First-principles data

trigonal ordered Sn$_{0.25}$Si$_{1.25}$Ge$_{0.5}$C [P3m1, No. 156] by GFN1-xTB (tight binding) -> mean density of states in a window of roughly ±0.4 eV centred on E$_{F}$ 0.090 states/eV per atom
trigonal Ga$_{3}$Al$_{3}$As$_{5}$Sb [P3m1, No. 156] by GFN1-xTB (tight binding) -> elastic stiffness c44 19.73 GPa, Poisson's ratio (Voigt–Reuss–Hill average) 0.327, calculated Vickers hardness (empirical relation) 3.621 GPa
rhombohedral ZnSiCS(11$\bar{2}$0) slab [R3m, No. 160], 9.9 Å film by PBEsol+D3(BJ) -> IP 4.88 eV
orthorhombic TaWMo$_{2}$ [Cmm2, No. 35] by PW91 (remark: doubtful: it includes the strain energy of another functional's geometry) -> formation energy from the elements -0.07 eV/atom
MgZnO2 [P3m1], (11-20) surface, 9.9 Å film by DFT (LDA) -> electron affinity 4.13 eV
tetragonal FeCoPd [I4mm, No. 107] by PET-OMat-S (machine-learned potential) (remark: doubtful: it relaxed to a cell whose proportions differ from the given one's by over 8%) -> elastic stiffness c44 89.56 GPa, Poisson's ratio (Voigt–Reuss–Hill average) 0.357, polycrystalline longitudinal elastic wave velocity v$_{l}$ 5.059 km s⁻¹, transverse sound velocity v$_{t}$ of the polycrystalline aggregate 2.388 km s⁻¹, Debye temperature Θ$_{D}$ from the average sound velocity 340.4 K
tetragonal KInTe$_{2}$(101) slab [I4/mcm, No. 140], 8.5 Å film by DFT-PBE -> IP 4.77 eV
trigonal ordered Hg$_{0.5}$Zn$_{0.5}$S [P3m1, No. 156], neutral S interstitial (S$_{i}$), 36-atom cell by DFT-PBEsol -> theoretical largest spacing between adjacent energy levels near the Fermi level 0.543 eV, theoretical HOMO-LUMO energy gap ΔE$_{HL}$ 0.543 eV
orthorhombic Ag$_{3}$In [Cmmm, No. 65], neutral antisite Ag on the In sublattice (AgIn), under +0.5% of biaxial strain in the (110) plane, 32-atom cell by DFT-PBE -> mean density of states in a window of roughly ±0.4 eV centred on E$_{F}$ 0.284 states/eV per atom
monoclinic ordered Ge$_{0.9375}$Si$_{0.0625}$ [Pm, No. 6], neutral Ge-site vacancy (VGe) (site 2 of 15), 32-atom cell, Ge-rich by PET-MAD-S 1.6 (machine-learned potential) -> formation energy 2.57 eV
orthorhombic ordered MoAs$_{0.5}$P$_{0.5}$ [Pmn2$_{1}$, No. 31] by DFT-PBE -> lowest zone-center optical phonon frequency (negative if imaginary) 135.1 cm-1
orthorhombic Cu$_{2}$ZnSnS$_{2}$Se$_{2}$ [Fmm2, No. 42] by DFT-PBEsol -> theoretical HOMO-LUMO energy gap ΔE$_{HL}$ 0.000 eV
orthorhombic Fe$_{3}$CoB$_{2}$ [Fmm2, No. 42] by DFT (LDA) -> mean density of states in a window of roughly ±0.2 eV centred on E$_{F}$ 0.787 states/eV per atom, spin polarization near the Fermi level -1.33 %, max. atomic spin moment m$_{s}$ 1.604 Bohr magnetons
tetragonal Mn$_{2}$Al$_{2}$PbGe [P4mm, No. 99], Mo substituting for Mn (MoMn), 25% Mo by DFT (LDA) -> mean density of states in a window of roughly ±0.4 eV centred on E$_{F}$ 0.617 states/eV per atom, spin polarization near the Fermi level -15.99 %, net spin magnetization integrated over the cell 6.87 Bohr magnetons, max. atomic spin moment m$_{s}$ 2.218 Bohr magnetons
trigonal Ga$_{3}$As$_{2}$Sb(11$\bar{2}$0) slab [P3m1, No. 156], 8.4 Å film by DFT-PBEsol -> IP 4.82 eV
YRh2Si2 [I4/mmm] by DFT-PBEsol -> mean density of states in a window of roughly ±0.2 eV centred on E$_{F}$ 0.425 states/eV per atom
monoclinic Y$_{2}$Sc$_{2}$InN$_{5}$ [C2/m, No. 12] by HSE06+D3(BJ)-ATM -> theoretical largest spacing between adjacent energy levels near the Fermi level 1.760 eV, theoretical HOMO-LUMO energy gap ΔE$_{HL}$ 1.760 eV
ZrPtSi [Pnma], (001) surface, 15.2 Å film by PW91 -> IP 3.56 eV
rock salt ZrC by DFT-PBE -> mean density of states in a window of roughly ±0.2 eV centred on E$_{F}$ 0.153 states/eV per atom, mean Fermi speed 5.619 10⁵ m/s
orthorhombic Ba$_{2}$ZnPBi [Ima2, No. 46] by PET-OMat-S (machine-learned potential) -> formation energy from the elements -0.76 eV/atom
orthorhombic Hf$_{2}$TiC$_{3}$(010) slab [Immm, No. 71], 4.5 Å film by DFT (r2SCAN) (remark: doubtful) -> work function φ 3.08 eV
cubic InW [Pm$\bar{3}$m, No. 221] by DFT-PBEsol (remark: doubtful: it includes the strain energy of another functional's geometry) -> ΔE$_{mix}$ vs. Im$\bar{3}$m W and Im$\bar{3}$m In 919.1 meV/atom
HfSSe, sheet by hybrid DFT (HSE06) (remark: doubtful) -> electron affinity 4.77 eV
orthorhombic ordered Hf$_{0.6}$Zr$_{0.4}$N [Immm, No. 71], neutral antisite Zr on the Hf sublattice (ZrHf) (site 2 of 2), 30-atom cell by DFT (r2SCAN) -> mean density of states in a window of roughly ±0.4 eV centred on E$_{F}$ 0.294 states/eV per atom
rhombohedral BiSbSeTe$_{2}$ [R3m, No. 160] by PBE+D3 (remark: doubtful: the gap is so narrow that the bands may be inverted) -> average electron effective mass 0.14 m0
cubic LiMg$_{2}$Pt(110) slab [Fm$\bar{3}$m, No. 225], 4.5 Å film by DFT (r2SCAN) -> work function φ 3.57 eV
rhombohedral Zn$_{2}$PBr [R3m, No. 160], freestanding sheet, 1 layer by DFT (LDA) -> formation energy from the elements -0.44 eV/atom
Zr2NbN3 [P-3m1], (10-10) surface, 8.3 Å film by DFT-PBEsol -> mean nearest-neighbor separation 2.117 angstrom, geometric slab thickness excluding atomic radii 6.987 angstrom, minimum interatomic distance 1.955 angstrom
tetragonal Hf$_{3}$Ge$_{2}$(100) slab [P4/mbm, No. 127], 10.8 Å film by PET-OMat-S (machine-learned potential) -> surface energy 2.08 J/m2
Ti, film with its surfaces parallel to the (0001) planes, about 9 Å thick, with Nb for the outermost Ti by WC -> mean density of states in a window of roughly ±0.2 eV centred on E$_{F}$ 1.743 states/eV per atom
rhombohedral InGaNAs [R3m, No. 160], C substituting for N (CN), 25% C by PBEsol+SOC -> mean density of states in a window of roughly ±0.4 eV centred on E$_{F}$ 0.242 states/eV per atom
rhombohedral InGaZnO$_{4}$(11$\bar{2}$0) slab [R3m, No. 160], 8.2 Å film by vdW-DF-cx -> IP 6.11 eV